Simulation summary

Compound, Space group, System, Functional, Result
RhZn₂Ga(112̄0) surface, P6₃/mmc, 10.4 Å film, r2SCAN+SOC, work function φ 4.59 eV
MgMo₂Si₂(1 0 0) surface, P4/mbm, 9.9 Å film, rev-vdW-DF2, computed band gap 0.00 eV
CuSnBiTe3, P21/m, -, PBEsol, ΔE_f -0.14 eV atom⁻¹
CrCo, Pmma, -, MACE-MPA-0 (machine-learned potential), volume per atom 10.8 Å³ per atom